Computed values

Formula, Symmetry, System, Method, Remark, Result
Ba₂YAu₅S₆, C2/m, on the lattice of Ba2YAg5S6, HSE06, -, "calculated direct gap E_g,dir 1.806 eV"
Ba₂NiPt₂, P-3m1, -, PET-OMat-S (machine-learned potential), -, elastic stiffness coefficient c11 61.48 GPa; elastic stiffness coefficient c12 16.63 GPa; elastic stiffness coefficient c13 0.06 GPa; elastic stiffness coefficient c33 0.07 GPa; elastic stiffness coefficient c44 -0.09 GPa; maximum zone-centre phonon frequency ω_max of the modelled cell 205.7 cm-1
Na₂AgCl₃, Immm, +1% biaxial strain in the (001) plane, HSE06, -, lattice parameter a 4.041 Å; unit-cell edge length b 5.686 Å; lattice parameter c 11.81 Å; density ρ 3.184 g/cm³; average distance from each atom to its closest neighbor 2.810 Å; minimum first-shell distance around Cl 2.810 Å
Cd₂SnSiAs₄, I-4, -, WC, doubtful: the gap is so narrow that the bands may be crossed or inverted, "calculated direct gap E_g,dir 0.021 eV"
In6Al2Sb5As3, Cm, -, PBEsol, -, formation energy per atom -0.13 eV per atom
RuNiSi₂, P4mm, -, PET-OMat-S (machine-learned potential), -, bulk modulus B 195 GPa
SrGeF₆, Fm-3m, -, HSE06, -, cell volume per atom 18.7 A^3/atom
Mn₃Pt, P6₃/mmc, on the lattice of Mn3Pb, PBEsol, "doubtful: the cells may be in different spin or electronic states, so their differences needn't come from the stated change; without LO-TO splitting", highest Γ-point phonon frequency 293 cm-1